Ni (nickel) (Fm-3m, #225) (in shear on (001) along [110], other stresses relaxed) was studied in PBEsol (remark: this method missed its lab check; in PBEsol an instability sets in before the peak), where its ideal shear strength (ISS) taken as the first peak in true stress equals 19.1 GPa and its ratio of ideal shear strength to shear modulus equals 0.127.